Formula  Space group  Case  Theory  Remark  Result
CoRh₂Se₄  C2/m  -  PBEsol+DMFT  -  largest lasting moment of a d shell in the paramagnet 1.477 μB; largest instantaneous moment of a d shell 1.831 μB
Cu7Cd  Fm-3m  -  HSE06  doubtful: it includes the strain energy of another functional's geometry  formation energy 0.0 eV per atom
ZnMn2CrO6  R3  +1.5% biaxial strain in the (0001) plane  r2SCAN  -  largest spin moment on one atom 3.413 μB; energy relative to the unstrained cell 4.595 meV/atom; mean in-plane stress, positive in tension 5.278 GPa
CaPb₂Te₃  P3̄m1  -  PET-OMAD-S (machine-learned potential)  -  lowest optical phonon at the zone centre (negative if imaginary) 46.73 cm⁻¹
Sc₃CuPd  P2/m  -  SCAN  -  density of states within about 0.2 eV of the Fermi level 0.845 states/eV per atom
Pd₄Cu₃Ga  Pmmm  -  rMS-RPBEl  doubtful: it includes the strain energy of another functional's geometry  energy relative to the I4/mmm order 13.72 meV/atom
Fe₂Ni₉Sn  P4/mmm  -  PBEsol+DMFT  -  largest lasting moment of a d shell in the paramagnet 2.545 μB; largest instantaneous moment of a d shell 2.764 μB
Hf₂CN₄  P3̄m1  +3% biaxial strain in the (0001) plane  LDA  -  volume 12 Å³ per atom
TaWV₂S₈  Pmm2  spins ferromagnetic  BEEF-vdW  -  net magnetic moment 0.2 μB per atom
CaNbNO₂  I4/mcm  -  LDA  -  formation energy -2.9 eV per atom
La₂ScGaO₆  C2/m  -  PBEsol  -  mean electron effective mass 1.05 electron masses
Ta₂PtNiCu₂Al₂  P4̄m2  -  HSE06  -  calculated band gap 0.0 eV